Calculated properties

PBEsol gives Y2InGaO6 in R3 (+1.5% shear strain between [1-100] and [0001]) a strain energy per atom of 0.608 meV/atom and a shear component of the stress tensor of 0.926 GPa.
PBE gives tetragonal Co1 Ru1 Ta1 Ti1 in P4mm (+3% biaxial strain parallel to (110)) a cell length a of 3.083 Å, a c of 6.363 Å, a ρ of 10.69 g/cm³, an average nearest-neighbor distance of 2.621 Å, a shortest Ta–neighbor distance in the first coordination shell of 2.654 Å and a maximum distance from Ta to its first-shell neighbors of 3.259 Å.